H2O(a) + O(a) → 2 OH(a) step on the IrAl(110) slab with both Al and Ir in the terminating layer by harmonic transition-state theory on optB88-vdW//rev-vdW-DF2 (remark: the same calculation in rev-vdW-DF2 missed its lab check on barriers) => common logarithm of the rate constant of the forward reaction in s⁻¹ per site, at 200 °C and unit coverages 8.3, common logarithm of the rate constant of the forward reaction in s⁻¹ per site, at 300 °C and unit coverages 8.9, common logarithm of the rate constant of the forward reaction in s⁻¹ per site, at 400 °C and unit coverages 9.3, log10(k_rev/s⁻¹) at 300 °C, per site at unit coverages 8.0
polar orthorhombic zirconium oxide, Ge on the Zr site by r²SCAN with HSE06 band edges => lowest thermodynamically stable charge state -2 e
Nb-doped InGaZnO4 (R3m, 11.1% of In sites substituted, 1.4×10²¹ cm⁻³), periodically doped crystal, Ga and Zn segregated by layer, neutral dopants in a Cs configuration, cell held at the pristine r2SCAN size and shape, no spin-orbit interaction by LAK on r²SCAN geometries (remark: not checked against measurements; another form is close in energy, and other methods may prefer it) => electron–dopant coupling strength (RMS matrix element × cell volume, Δk = 0.73 Å⁻¹, 1.51 eV from the CB edge) 57 eV Å³
Si-rich a-SiN:H with 13 at.% H (Si52N56H16 model), reaction Si-N + H2O → Si-OH + H-N of one molecule with one Si-N bond, at one 1.75 Å bond picked for a low transition state, with the attacked Si bonded to 3 N and 1 Si, and the leaving N to 1 H and 2 Si at angles of 109° and 123° to the bond by r²SCAN+rVV10 (remark: the glass is a bond-switching model; the attacked bond doesn't fully break) => zero-point energy correction to the transition-state energy relative to the free gas and the empty glass 0.01 eV, ΔZPE of reaction (vs. free molecule + bare glass) 0.15 eV
Al in Fm-3m, free-standing 0.76 nm diameter [110] nanowire, 8 atoms per repeat, in a competing spin state with moments of up to 0.03 μB that sum to 0.13 μB by DFT (r2SCAN) => ΔE per 8-atom cell with respect to the non-spin-polarized state -0.007 eV
gas-phase ion-pair formation e⁻ + Ni(dmamp) → Ni⁻ + dmamp⁺ (rearranged) + e⁻, dmamp: 1-dimethylamino-2-methyl-2-propoxo by ωB97M-V//ωB97X-D3(BJ) (remark: not checked against measurements; the double hybrid and the other functionals disagree) => thermochemical threshold at 0 K 7.33 eV
amorphous oxide with a metal composition of In:Ga:Zn = 2:3:1, O atom (bonded to 2 In, 1 Ga and 1 Zn; 2.69 Å from the defect) at interstitial H (charge -1; as H on metal; nearest metals Zn at 1.6 Å, Ga at 1.9 Å, Zn at 2.3 Å, Ga at 2.8 Å and Ga at 3.0 Å) by LAK on r²SCAN geometries (remark: such values missed their lab check; a learned potential made the glass; usually not the lowest form at this charge) => oxygen-17 quadrupolar coupling C_Q 2.57 MHz
Mo2N(001) slab (β phase, Mo/N termination) with CH3C(CH2)(CH3)NH2 adsorbed by r²SCAN+rVV10//rev-vdW-DF2 (remark: the same calculation in rev-vdW-DF2 missed its lab check) => formation energy w.r.t. CH4(g) + NH3(g) + H2(g) 1.44 eV
GaN (wurtzite), Mg content 12.5% and Mo content 4.17% of cation sites, relaxed lattice parameters and positions (zero stress), one Ga40Mg6Mo2N48 SQS, no configurational averaging by hybrid DFT (HSE06) (remark: not checked against measurements) => static dielectric constant perpendicular to c at fixed strain 10.44, κ33 (static, fixed strain) 12.42
tantalum hemicarbide in P-3m1, Si on the Ta site, rich limits from the elemental reference phases or the onset of spontaneous vacancy formation, neglecting secondary compound phases by DFT (r2SCAN) (remark: not checked against measurements) => heat of solution of bulk silicon at the Ta-rich limit 3.15 eV, heat of solution of bulk silicon at the C-rich limit 2.05 eV
gas-phase reaction SnCpMe3 → SnMe3 + Cp by a collision-limit estimate on CCSD(T)//PBE0-D3(BJ) (remark: not checked against measurements) => log₁₀ of the upper-bound high-pressure-limit rate coefficient in s⁻¹ at 200 °C -8.2, log₁₀ of the upper-bound high-pressure-limit rate coefficient in s⁻¹ at 300 °C -3.4, log₁₀ of the upper-bound high-pressure-limit rate coefficient in s⁻¹ at 400 °C 0.0
Cl:Si(001)-2×1, reaction GeCl2(g) + Cl* → GeCl3* (insertion in a surface bond) at a surface Ge atom next to Si, lateral cell size 2.36 nm² by r²SCAN+rVV10 (remark: not checked against measurements) => energy of adsorption of the unreacted species (exothermic taken as negative) -0.40 eV, reaction energy ΔE (separated reactants → product) -0.76 eV
cubic Laves phase CaPt2, r2SCAN lattice parameters and atomic positions by r²SCAN+SOC + Boltzmann transport with a constant mean free path (remark: the same calculation in r2SCAN missed its lab check; the mean Hall coefficient's sign depends on the scattering that is assumed) => low-field Hall coefficient R0 at T = 295 K -1.44 ×10⁻¹⁰ m³/C
gas-phase dissociative electron attachment e⁻ + CuH(hfac) → CuH⁻ + hfac, hfac: hexafluoroacetylacetonato by r²SCAN-D4//ωB97X-D3(BJ) (remark: not checked against measurements) => thermochemical threshold at 0 K 2.55 eV
Ca2Pd2Ag in Immm, r2SCAN structure, axes a < b < c by r²SCAN + Boltzmann transport with a constant mean free path (remark: this method missed its lab check) => ordinary Hall effect (OHE) coefficient in a weak a-axis magnetic field at 295 K (negative for electrons) -2.95 ×10⁻¹⁰ m³/C, ordinary Hall effect (OHE) coefficient in a weak b-axis magnetic field at 295 K (negative for electrons) -4.61 ×10⁻¹⁰ m³/C, ordinary Hall coefficient R0 in the low-field limit (T = 295 K, H ∥ c, negative for electrons) -1.98 ×10⁻¹⁰ m³/C, directionally averaged low-field Hall coefficient R0 at T = 295 K -3.18 ×10⁻¹⁰ m³/C
alpha-silicon nitride, P on the N site, 6c site, 3-fold coordinated by silicon, average site–Si distance 1.73 Å by hybrid DFT (HSE06) (remark: the host's gap may be too narrow) => (+1/+2) level relative to the valence band maximum 0.63 eV, (+1/+2) level's depth below the conduction band minimum 5.50 eV, (0/+1) level relative to the valence band maximum 0.97 eV, (0/+1) level's depth below the conduction band minimum 5.16 eV, (-2/0) level relative to the valence band maximum 4.98 eV, (-2/0) level's depth below the conduction band minimum 1.16 eV
single Ru adatom on one layer of pseudomorphic Ta on Mo(110) by RPBE (remark: not checked against measurements; the added element's arrangement is assumed) => adatom migration barrier for hopping in the most favorable direction 0.682 eV
m-phase ZrO2(010) film between TiN(001) contacts with 5.5 added oxygen atoms per square nanometer, added N atom (bonded to 1 N at 1.37 Å, 2 Ti at 1.97 to 1.98 Å and 1 Zr at 2.31 Å; 0.7 Å outside the electrode's outer plane) at interstitial N (0.7 Å outside the electrode's outer plane) in a stack by r²SCAN ΔSCF (remark: atoms' shifts narrowly missed their lab check; one small model of the interface; includes a wider rearrangement of the stack) => nitrogen 1s photoelectron binding energy Eb below the Fermi level, calibrated to one experimental reference line 397.32 eV, ΔEB(N 1s) relative to the electrode-interior average without the defect 0.14 eV
MoFCl3⁻ formation by electron attachment to gas-phase MoF2Cl3 with loss of a neutral fluorine atom by CCSD(T)//ωB97X-D3(BJ) (remark: not checked against measurements; some of this molecule's thresholds have a large triples correction) => thermochemical threshold at 0 K 0.83 eV
SiH2(NEt2)2 adsorbed on bare Si(100), with buckled dimers (p(2×2)), coverage 0.42 per nm², intact by HSE06-D3//r²SCAN+rVV10 (remark: the same calculation in r2SCAN+rVV10 missed its lab check; partly dissociated, with a bond stretched by over 18%; at best metastable, as a reacted form is lower in r2SCAN+rVV10) => E_ads (negative for stable adsorption) -2.90 eV
the aqueous conversion of [Ni(CO3)(H2O)4] (distorted octahedral, triplet, ligand bound by 2 O) to [Ni(CO3)(H2O)5] (octahedral, triplet, ligand bound by 1 O), balanced by liquid water; ligand, in any protonation state: carbonate by PBE0-D3(BJ)/SMD//B3LYP-D4 with no outer waters (remark: not checked against measurements) => standard Gibbs energy difference (products − reactants) at 25 °C 9.6 kJ mol⁻¹
4H-silicon carbide, Ni on the Si site, most favourable atomic arrangement for each defect charge by DFT (r2SCAN) (remark: not checked against measurements) => lowest principal elastic dipole moment at charge 0 (positive sign: defect expands the lattice) -3.3 eV, intermediate principal elastic dipole component, charge 0 (sign convention: positive = expansive) 5.0 eV, elastic dipole tensor, max. principal value (q = 0, > 0 for expansion) 5.2 eV
the gas-phase reaction AlH2(Me-amd) → AlH2(CH3NC(CH3)NCH2) + H, Me-amd: N,N'-dimethylacetamidinate by optB88-vdW//PBE0-D3(BJ) (remark: not checked against measurements) => reaction enthalpy at 298 K 349.0 kJ mol⁻¹
bare germanium (001) wafer surface, 2×1 reconstructed, reaction BH3(g) → BH2* + H* (dissociative adsorption) at the two atoms of one dimer (bare Ge and bare Ge), lateral cell area of 2.56 nm² by r²SCAN+rVV10 => d(B–Ge) at the TS (bond formed) 2.02 Å, d(H–Ge) at the TS (bond formed) 1.58 Å, TS bond length of the B–H bond that is cleaved 1.94 Å, lower limit of the transition-state imaginary frequency 353 cm^-1
cyclo[CH(SiH)CHCHCHCH] adsorbed on Ni/Si-terminated NiSi(010) (axes b < a < c) by RPBE//rev-vdW-DF2 (remark: the same calculation in rev-vdW-DF2 missed its lab check) => formation energy w.r.t. SiH4(g) + CH4(g) + H2(g) 5.60 eV
gaseous W(CO)5⁺, doublet, cation of: pentacarbonyltungsten by ωB97X-D3(BJ) => zero-point vibrational energy 1.103 eV
N2 adsorbed on TiN(111), with a full layer of O in the places of the next N, coverage 1.08 per nm², intact by r²SCAN+rVV10 (remark: an idealized termination) => shortest nonbonded N···Ti distance between adsorbate N and surface Ti 3.81 Å, largest change in N–N bond distance upon adsorption 0.001 Å
monoclinic hafnium dioxide in P2_1/c, Fe on the Hf site, charge +2, spin 3, about C1 symmetry, nucleus: O with 3 Hf at 2.14 to 2.21 Å, 2.91 Å from the atom with the most spin by r²SCAN on HSE06 geometries (remark: a lower, rearranged state exists) => ¹⁷O quadrupole coupling constant -10.9 MHz, spin-up minus spin-down electron count in the atom's Voronoi cell 0.683 electrons
gas-phase dissociative electron attachment e⁻ + GeH3(tBu) → GeH3 + tBu⁻ by r²SCAN-D4//ωB97X-D3(BJ) (remark: not checked against measurements) => thermochemical threshold at 0 K 2.86 eV
amorphous SiOCN with 11% H (modelled as Si40O40N18C10H14), reaction Si-C + HF → Si-F + H-C of one molecule with one Si-C bond, at one 1.84 Å bond picked as typical, with the attacked Si bonded to 1 O and 3 C, and the leaving C to 2 H and 2 Si at angles of 105°, 109° and 114° to the bond, before the molecule comes by r²SCAN+rVV10 (remark: the glass is a bond-switching model) => Bader charge on the attacked Si atom 2.88 e, atoms-in-molecules (AIM) net charge of the leaving carbon -1.48 e
missing germanium atom near the interface of pseudomorphic Si0.75Ge0.25 on Si(001), in the Si0.75Ge0.25, 4.9 Å away from interface 1, site bonded to 1 germanium and 3 silicon atoms by hybrid DFT (HSE06) (remark: one site in one model; one charge is only metastable; this method missed its lab check) => optical (vertical) defect level for charge +2 → +1, referenced to the valence band edge of Si0.75Ge0.25 -0.08 eV, structural relaxation energy after vertical charging, q = +2 to q = +1 0.13 eV, optical (vertical) defect level for charge +1 → +2, referenced to the valence band edge of Si0.75Ge0.25 -0.30 eV, structural relaxation energy after vertical charging, q = +1 to q = +2 0.08 eV, configuration-coordinate difference ΔQ between the +2 and +1 charge states 3.7 amu^½ Å
Ti-decorated Σ9 (221)[1-10] symmetric tilt grain boundary in fcc Cu, substitutional solute on the Cu site, 2.61 atoms nm⁻² by PBEsol + Landauer transport (remark: the same calculation in r2SCAN missed its lab check on pure metals' clean boundaries; may not be converged) => excess specific resistance relative to the clean boundary 0.335 fΩ m², RA product 0.582 fΩ m², average electron reflection coefficient 39.9 %, conductance per area from the Landauer formula 0.6858 ×10¹⁵ S/m²